First-principles data

Within SevenNet-l3i5 (machine-learned potential), Ge5SiSn6 (space group P3m1) is found to have a heat of formation of 0.07 eV atom⁻¹.
Within r2SCAN+rVV10, C4CaCo4Sr (space group I422) is found to have a heat of formation of 0.20 eV atom⁻¹.
Within HSE06, AsHgKLi (space group R3m) (remark: doubtful: it includes the strain energy of another functional's geometry) is found to have a heat of formation of -0.34 eV atom⁻¹.
Within r2SCAN, Br2IK (space group R-3m) is found to have a heat of formation of -1.17 eV atom⁻¹.
Within r2SCAN, Mg2P4Sr3 (space group C2/m) is found to have a heat of formation of -1.15 eV atom⁻¹.
S4Se2Sn2W (space group C2/m) was studied in TM (remark: doubtful: it includes the strain energy of another functional's geometry), where its heat of formation equals -0.43 eV atom⁻¹.
C18H14O2S2 (space group P-1) was studied in mBEEF (remark: doubtful: it includes the strain energy of another functional's geometry), where its heat of formation equals -0.10 eV atom⁻¹.
Cd4Se5Sn (space group I-4) was studied in LDA (remark: doubtful: it includes the strain energy of another functional's geometry), where its heat of formation equals -0.41 eV atom⁻¹.
Within r2SCAN, B4NP2As (space group P3m1) is found to have a heat of formation of -0.16 eV atom⁻¹.
AgAlCu5Rh (space group Pmm2) was studied in r2SCAN, where its heat of formation equals -0.02 eV atom⁻¹.
SmCsSe2 (space group R-3m) was studied in SCAN+rVV10, where its heat of formation equals -1.86 eV atom⁻¹.
S3SnTeTi (space group P3m1) was studied in LDA, where its heat of formation equals -0.78 eV atom⁻¹.